Simulation summary

| formula | system | theory | remark | initial-state chemical shift of the O 1s binding energy from its mean in the defect-free film [eV] | initial-state O 1s core-level shift (CLS) from the same atom's binding energy in the pristine structure [eV] |
|---|---|---|---|---|---|
| amorphous InGaZnO4 (cooled at 270 K/ps) | O atom (bonded to 1 Ga and 3 Zn; to 1 Ga and 2 Zn without the defect; 3.05 Å from the defect) at interstitial H (charge +1; as a hydroxyl; nearest metals Zn at 2.3 Å, Zn at 2.4 Å, Ga at 2.5 Å, Ga at 2.8 Å and In at 3.2 Å) | r²SCAN | not checked against measurements; a learned potential made the glass; without the cell's charged background, about 0.2 eV higher per unit of positive charge; with the core hole its sign may differ | 0.22 | 0.47 |